{"compound": "ZnKRbTe", "space_group": "F-43m", "system": "constrained to the RbKHgTe lattice", "method": "optB88-vdW", "elastic stiffness constant C44 [GPa]": 9.80, "Poisson's ratio (Hill)": 0.269, "longitudinal acoustic velocity (polycrystalline average) [km s⁻¹]": 2.741, "transverse sound velocity vt of the polycrystalline aggregate [km s⁻¹]": 1.541, "Debye temperature from elastic constants [K]": 153.5}
{"compound": "Ga2PdSc2", "space_group": "P4/mbm", "method": "SevenNet-l3i5 (machine-learned potential)", "elastic stiffness constant C44 [GPa]": 43.51, "Poisson's ratio (Hill)": 0.365}